First-principles data

Q: What does r2SCAN+rVV10 give for VS₂ (P6̄2c, No. 190)?
A: The calculated density is 3.47 g/cm^3, the decomposition energy (negative if stable) is 24 meV per atom and the E_coh per atom is 4.74 eV/atom.